Simulation summary

[transition-state theory on rev-vdW-DF2//r2SCAN+rVV10] amorphous SiO2 with 4.1 OH per nm², bis(ethylcyclopentadienyl)ruthenium adsorbed on a full inhibitor layer of butyltrihydroxysilane (bound by Si(nBu)(OH)3 + H* → SiC4H11O2* + H2O; 2.8 per nm²), less one molecule per cell,, 1.45 nm² cell, gas at 10 Pa (remark: not checked against measurements; one patch of a glass that a learned potential made; the slab has a lower form; with estimated vibrations): log10 of the equilibrium fractional coverage by the intact molecule, ignoring reactions (250 °C) = -5.8